DFT results

Hf3Sb (Pm-3n, cubic) by hybrid DFT (HSE06) (remark: without LO-TO splitting) => highest zone-center phonon frequency 209 cm-1